DFT results

1. Ni₁₂P₅ [P1̄], neutral P vacancy (V_P) (10-fold site), 34 atoms/cell: DFT (PBEsol) (remark: doubtful: the average over energy may be far from the value at the Fermi level itself, and can even change the other way) near-Fermi-level density of states (DOS, window half-width ≈ 0.4 eV) 0.540 states/eV per atom
2. V₄Pt₅Au [P4/mmm]: vdW-DF3-opt2 near-Fermi-level density of states (DOS, window half-width ≈ 0.2 eV) 0.711 states/eV per atom
3. Rb2NaTiF6 [Fm-3m], S substituting for F, 1 in 24: DFT (r2SCAN) total magnetic moment per cell 2.871 μB, largest local magnetic moment (spin contribution) 0.759 μB
4. TiTa₂W₅ [I4/mmm], neutral Ti vacancy (V_Ti), 32-site supercell, all Δμ = 0 relative to the elemental phases: PET-OMAD-S (machine-learned potential) formation enthalpy 4.32 eV
5. In₂GaP₃ [P2₁], Al substituting for Ga (Al_Ga), substituted fraction x = 1/4: rev-vdW-DF2 (remark: doubtful: it includes the strain energy of another functional's geometry) energy of substitution -0.55 eV
6. Ba₂N₂F [C2/c]: DFT (r2SCAN) a-axis length 13.91 angstrom, b 4.180 angstrom, cell length c 7.036 angstrom, volumetric mass density 5.391 g/cm^3, average nearest-neighbor distance 2.085 angstrom, angle between the a and c axes of the conventional cell 104.3 °
7. NbRh [P4/mmm], Na substituting for Nb (Na_Nb), substituted fraction x = 1/16: DFT (r2SCAN) (remark: doubtful) energy of substitution 2.28 eV
8. FeGa5 [I4/mcm], In substituting for Ga (2-fold site), 1 in 20: hybrid DFT (HSE06) (remark: doubtful) spin polarization near the Fermi level -29.47 %, total magnetic moment per cell 9.141 μB, largest local magnetic moment (spin contribution) 2.719 μB